transition-state theory on r²SCAN+rVV10 run on a-HfO2 with an OH site density of 6.7 sites/nm², reaction Hf(NMe2)4 → HfC8H24N4(H)* (in which the surface's O-H bond parts, with what it took from the surface in brackets; Hf(NMe2)4 = tetrakis(dimethylamido)hafnium) at a full inhibitor layer of hexamethyldisilazane (bound by SiMe3(NHSiMe3) + H* → SiC3H9* + SiC3H11N; 2.5 per nm²), less one molecule per cell,, supercell area 1.19 nm², p_gas = 10 Pa (remark: not checked against measurements; a product has no bond to the surface, and might desorb; one patch of a glass that a learned potential made; the product can fall back, so it assumes a further step that takes 1 s; with estimated vibrations) finished: log10 of the net turnover frequency in s⁻¹ at 150 °C, neglecting competing reactions = -10.5, log10 of the net turnover frequency in s⁻¹ at 250 °C, neglecting competing reactions = -12.5, log10 of the net turnover frequency in s⁻¹ at 350 °C, neglecting competing reactions = -13.8